Calculated properties

formula; space group; functional; result
La7Ni16; I-42m; DFT (r2SCAN); "density 8.36 g/cm³; energy above competing phases -17 meV/atom; cohesive energy 4.71 eV/atom; states at Fermi level 0.56 per eV per atom"
scheelite-type PbMoO4(101) surface; -; r²SCAN+rVV10; surface energy 0.47 J/m2